Calculated properties

crystal & space group & case & lab value & functional & remark & result \\
\hline
bare α-Al2O3(0001) & - & ordered monolayer of the carboxylic acid C12H24O3 (R-COOH → RCOO* + H*, R = 11-hydroxyundecyl, H* on a surface anion), 3.41 molecules per nm², 2 per cell & - & BEEF-vdW on rev-vdW-DF2 geometries & not checked against measurements & average reaction energy per adsorbate (uncoated surface and gas as reference, negative = favourable) -2.97 eV \\
the gas-phase dissociative ionization e⁻ + AlBr3(NCMe) → AlBr2(NCMe)⁺ + Br + 2 e⁻ & - & NCMe: acetonitrile & - & B2GP-PLYP-D3(BJ)//ωB97X-D3(BJ) & not checked against measurements & minimum energy thermochemically required for the reaction at 0 K 10.15 eV \\
Hf$_{0.25}$Zr$_{0.75}$O$_2$:Ge (6.25 cat%) in the monoclinic P21/c phase & - & fully relaxed Zr$_{23}$Hf$_7$Ge$_2$O$_{64}$ supercell, one special quasi-random structure & - & HSE06 & not checked against measurements & calculated energy band gap (counting any defect levels) 5.3 eV \\
an adatom of Al on free-standing monolayer 1T-ZrSe2 & - & - & - & dielectric-dependent range-separated hybrid r2SCAN & a further charge may be stable & most stable charge state for E$_F$ at midgap 1 e; highest stable charge state 2 e; minimum stable charge state 0.00 e \\
gas-phase reaction RuCpH(CO)2 → RuH(CO)2 + Cp & - & - & - & ωB97M(2)//PBE0-D3(BJ) & not checked against measurements; far from the other functionals & DH_298 (bond dissociation enthalpy) 500.8 kJ/mol \\
SnO2 (P42/mnm) with Se on 2.08% of the O sites (1.1×10²¹ cm⁻³) & - & periodic array of neutral dopants, at the undoped r2SCAN lattice, site symmetry m, no spin-orbit coupling & - & LAK on r2SCAN geometries & the same calculation in HSE06 missed its lab check; another form is close in energy, and other methods may prefer it; other states lie between the host-like edges & calculated ΔE$_g$ on doping (host-like band edges) 0.206 eV \\
gas-phase reaction TaCl4(NEtMe) → TaCl3(NEtMe) + Cl & - & - & - & a collision-limit estimate on ωB97M-V//PBE0-D3(BJ) & not checked against measurements & log10(k∞,max/s⁻¹) at 200 °C -22.8; log10(k∞,max/s⁻¹) at 300 °C -15.9; log10(k∞,max/s⁻¹) at 400 °C -11.1 \\
the gas-phase dissociative electron attachment e⁻ + SiH(NEt2) → SiH + NEt2⁻ & - & - & - & PBE0-D3(BJ)//ωB97X-D3(BJ) & not checked against measurements & minimum energy thermochemically required for the reaction at 0 K 3.31 eV \\
amorphous MoO$_3$, OH coverage 4.1 nm⁻² (native MoOx model) & - & reaction [C4H9S]* + MoCl5 → Cl* + [C4H9S]MoCl4 at a full inhibitor layer of butanethiol (bound by BuSH + OH* → C4H9S* + H2O; 4.1 per nm²), less one molecule per cell,, surface cell area 1.46 nm² & - & rev-vdW-DF2//r2SCAN+rVV10 & not checked against measurements; one patch of a glass that a learned potential made & transition-state energy relative to the separated reactants -0.10 eV; activation barrier from the adsorbed state 0.68 eV \\
amorphous In-Ga-Zn oxide (In:Ga:Zn = 1:1:2) & - & O atom (neighbours Ga at 1.90 Å (which has 4 O), Ga at 1.90 Å (4 O), Ga at 2.04 Å (4 O); 2.67 Å from the defect) at an O vacancy holding one H (charge -1; as H on metal; the missing O was bonded to 2 Ga and 1 Zn; nearest metals In at 1.8 Å, Zn at 2.1 Å, Ga at 2.7 Å, In at 3.0 Å and Ga at 3.1 Å) & - & r²SCAN & such values missed their lab check; a learned potential made the glass; it may ionize in a larger cell; metals trap two of the electrons, and in HSE06 such forms are almost never as stable as charge +1 & ¹⁷O QCC (C_Q) 5.41 MHz; EFG asymmetry parameter η 0.40 \\
clean C54-TiSi$_2$(001) slab & - & surface Ti atom (bonded to 8 Si, and to O of the adsorbate; level with the adsorbate-free surface's top heavy atom; one of 2 alike) beside intact adsorbed acetic acid, coverage = 0.64/nm2 & - & PBEsol ΔSCF on r2SCAN+rVV10 geometries & its lab check passed, but had no case like this; the thin slab distorts; the surface is metastable, as it has a lower form; its calibration, in a metal, may not carry over & Fermi-referenced Ti 2p3/2 XPS binding energy calibrated to a single measured peak 453.87 eV \\
platinum monosilicide (PtSi) & Pnma, orthorhombic & off-center substitutional F at the Si site & - & PBEsol & the crystal distorts easily, so it may depend on the cell; may depend on the cell's size & relaxation volume V$_{rel}$ calculated with a supercell of 192 lattice sites 1.1 Å3; shortest defect–Si distance 1.70 Å; distance of the F defect atom from the centre of its site 0.95 Å; Bader charge of the F defect atom -0.88 e \\
aqueous reaction SiF$_3$-NHSiH$_3$ + F⁻ (Si–N cleavage, SiN_x cluster model) & - & 3 added explicit waters, c(etchant) = 1 mol/L, along the associative path & - & DLPNO-CCSD(T)/CBS//B3LYP-D4 plus ωB97M-V/SMD solvation & this method missed its lab check; ωB97M-V's Si-N barriers are far below those from measured etch rates & largest free energy barrier at 25 °C measured from the reactants or any preceding minimum 58.1 kJ/mol; common logarithm of the transition-state theory (TST) rate per bond per second in 1 molar etchant at 25 °C 2.6 \\
InGaZnO$_4$ (amorphous, low density, 5.24 g/cm³) & - & Ga atom (bonded to 4 O; 1.84 Å from the defect) at an O vacancy (charge 0; the missing O was bonded to 1 In, 2 Ga and 1 Zn; nearest metals Zn at 1.7 Å, Ga at 1.8 Å, Ga at 1.9 Å, In at 2.5 Å and Zn at 3.7 Å) & - & HSE06 on r2SCAN geometries & such values missed their lab check; a learned potential made the glass & ⁷¹Ga NMR quadrupolar coupling parameter C_Q -12.5 MHz \\
diamond-cubic Ge & Fd-3m & Ni on Ge's site & Ge (Fd-3m): defect level above the valence band 0.22 eV (for Ni, double acceptor, first ionization level), defect level below the conduction band 0.299 eV (for Ni, substitutional double acceptor, -/2-, n-type, Arrhenius activation energy, DLTS) & DD-RSH-CAM & an unsure finite-size correction; spin-orbit coupling matters here, and is left out; may be too deep; less sure for a partly filled d or f shell; a charge may not be stable; a less sure level; this method missed its lab check & (2-/-) charge transition level above the VBM 0.59 eV; (2-/-) charge transition level below the CBM 0.12 eV \\
hydrogenated amorphous silicon carbide (SiC:H) with 42% H (modelled as Si40C44H60) & - & reaction Si-H + H2O → Si-OH + H2 of one molecule with one Si-H bond, at one 1.48 Å bond picked as typical, with the attacked Si bonded to H at 1.48, C at 1.85, C at 1.87 and C at 1.89 Å, and the leaving H to 1 Si, before the molecule comes & - & r2SCAN+rVV10 & the glass is a bond-switching model & partial charge of the attacked silicon from Bader analysis 2.75 e; partial charge (Bader) on the leaving H -0.66 e \\
B ingress at the Al-terminated (110) face of Al$_3$Ta & - & B areal density 1.4 nm⁻², from the energetically preferred site in the top 2.15 Å to that 2.15–5 Å below the surface & - & BEEF-vdW + harmonic transition-state theory on rescaled rev-vdW-DF2 geometries and vibrations & not checked against measurements & log₁₀ rate constant (s⁻¹) at 200 °C -14.9; log₁₀ rate constant (s⁻¹) at 300 °C -10.0; log₁₀ rate constant (s⁻¹) at 400 °C -6.6 \\
one N atom replacing one O atom in amorphous In-Ga-Zn oxide (In:Ga:Zn atomic ratio 1:3:2) & - & defect charge state 0, N forming bonds of 1.89 Å with Ga and of 2.10 and 2.14 Å with In & - & r²SCAN & a learned potential made the glass & Bader partial charge on that nitrogen -1.15 e \\
bare Mo(110) & - & MoO2Cl2 adsorbed on a full inhibitor layer of butylphosphonic acid (bound by BuPO3H2 → PC4H10O3* + ½ H2; 5.9 per nm²), less one molecule per cell,, 1.54 nm² cell & - & optB88-vdW//r2SCAN+rVV10 & not checked against measurements; the adsorbed precursor has a lower state, perhaps behind a barrier; the adsorbed precursor is ionized, so this holds only at about one per cell; the reference layer relaxed to a lower form & ΔE$_{ads}$ for the molecularly adsorbed state (negative = stable) -1.19 eV \\
gas-phase reaction AlH2(OiPr) → AlH3 + Me2CO & - & - & - & ωB97M(2)//PBE0-D3(BJ) & not checked against measurements; the saddle lies below the separated products & enthalpy of activation at 298 K (one step) 131.6 kJ/mol \\
S phase (Al$_2$CuMg) & - & after r2SCAN structural relaxation, unit cell with a < c < b & - & r²SCAN & - & ballistic conductance per unit area across the (111) plane 0.652 ×10¹⁵ S/m² \\
the aqueous oxidation of the Si-Sn bond of SiF3-SnH3 (a cluster model of SiGeSn) by peracetic acid & - & 3 further explicit waters, etchant at 1 mol/L, multistep oxidation & - & PBE0-D3(BJ)/SMD//B3LYP-D4 & this method missed its lab check & Gibbs free energy of the reactant complex relative to the separated reactants at 25 °C 31.4 kJ/mol; G(TS1) − ΣG(isolated reactants) at 25 °C (Si–O bond formation and 2 H transfers) 34.3 kJ/mol; free energy of the adduct intermediate relative to the isolated reactants at 25 °C 19.1 kJ/mol; Gibbs energy of the second transition state relative to the separated reactants (Sn-O forms, Si-Sn breaks, O-O breaks and 2 H transfers, 25 °C) 27.1 kJ/mol; ΔG(separated reactants → product complex) at 25 °C -450.6 kJ/mol \\
GaAs & F-43m & in compression along [111], other stresses relaxed & - & RPBE & past the first instability in r2SCAN & compressive Cauchy stress at a compressive strain of 20% 19.2 GPa; compressive Cauchy stress at a compressive strain of 21% 19.1 GPa \\
isolated slab of 6 cation layers cleaved from bulk rutile SnO$_2$ (P42/mnm) along the (100) plane & - & (2×1) surface cell of 30 Å², 2 NH$_3$ adsorbed per side & - & one-shot HSE06 on r2SCAN+rVV10 orbitals and geometries & not checked against measurements; sensitive to the arrangement of H; a one-shot gap may be too wide; the k-mesh can miss a band edge & EA (bulk band edge, mean of both faces) 2.86 eV \\